Computed values

Task: estimate the DFT-LDA result for Ta2NbAu (P4/mmm).
Answer: density of states within about 0.4 eV of the Fermi level 0.873 states/eV per atom

Q: What does HSE give for NaLiTeO4 (I-4) (+2.4% uniaxial strain along [110]) (remark: without LO-TO splitting)?
A: The highest zone-center phonon is 817 cm⁻¹.

Q: What does r²SCAN give for Mg2Zn3STe4 (R3m)?
A: The hole mass (harmonic mean over directions) is 0.321 m_e.

Q: What does r²SCAN give for ZrAgAl (P-6m2) (under uniaxial strain of +1.5% in the [0001] direction)?
A: The lattice constant a is 4.483 Å, the lattice constant c is 3.234 Å, the density is 6.671 g/cm³, the mean distance to the nearest neighbour is 2.743 Å, the shortest distance from Ag to its first shell of neighbours is 2.588 Å and the longest distance from Ag to its first shell of neighbours is 2.588 Å.

Q: What does r²SCAN give for Ba4Pd4Te3Se (Imm2) (+2% biaxial strain in the (010) plane)?
A: The volume is 29.2 Å³ per atom.

Task: estimate the PET-MAD-S 1.6 (machine-learned potential) result for KLa2NbO6 (C2/m) ((001) biaxial strain, ε∥ = +2%, ε⊥ = 0) (remark: without LO-TO splitting).
Answer: highest zone-center phonon 751 cm⁻¹

Task: estimate the DFT-LDA result for BSeCl (Amm2) (under uniaxial strain of -1% in the [010] direction).
Answer: energy relative to the unstrained cell 0.157 meV/atom and uniaxial stress, positive in tension -0.171 GPa

Task: estimate the GGA-PBEsol result for Mo3CP2 (R32).
Answer: density of states within about 0.4 eV of the Fermi level 0.431 states/eV per atom, shear modulus (Hill average) 143.6 GPa, Young's modulus (Hill average) 365.5 GPa, highest zone-centre vibration of the computed cell 475.9 cm⁻¹, energy of mixing from MoP and MoC in the P-6m2 structure 180.9 meV/atom and Poisson's ratio (Hill average) 0.272

Q: What does Stillinger-Weber (force field) give for Cd2HgZnS4 (R3m) (under uniaxial strain of +3% in the [1-100] direction)?
A: The lowest optical phonon at the zone centre (negative if imaginary) is 47.64 cm⁻¹.

Task: estimate the GGA-PBEsol result for Cs3TeO4Cl (P-43m).
Answer: static dielectric constant 8.9

Q: What does RPA@r2SCAN give for IrIn2 (Fm-3m)?
A: The formation energy is -0.22 eV per atom.

Task: estimate the r²SCAN result for 2H delafossite AgAlO2.
Answer: mean lattice thermal conductivity at 300 K 43.57 W/(m K), lattice thermal conductivity across the c axis at 300 K 46.74 W/(m K), lattice thermal conductivity along the c axis at 300 K 37.23 W/(m K) and mean lattice thermal conductivity at 300 K with a single isotope of each element 44.13 W/(m K)

Q: What does r2SCAN+D3(BJ) give for Rb2Na3LiH6 (C2)?
A: The static dielectric constant is 10.2.

Q: What does r²SCAN give for Mg5S4Te (I-4m2) ((001) plane strained biaxially by +2.25%)?
A: The lowest optical phonon at the zone centre (negative if imaginary) is 57.59 cm⁻¹.

Task: estimate the HSE03 result for NbGaF6 (P312) ((0001) plane strained biaxially by +1.6%).
Answer: computed smallest direct gap 3.997 eV

Q: What does HSE give for Pt2B (P4/mmm)?
A: The formation energy is -0.19 eV per atom.